DFT results

Compound; Space group; System; Method; Calculated band gap [eV]
In4PAs3; Cm; -; PBE+D3(BJ); 0.00
GeSiO4; Cc; -; B3LYP; 6.85
Li2HfMoO6; R3; +1.6% biaxial strain in the (0001) plane; r²SCAN; 3.47
In2GaP2As; Imm2; +1.5% biaxial strain in the (001) plane; HSE06@PBE; 0.74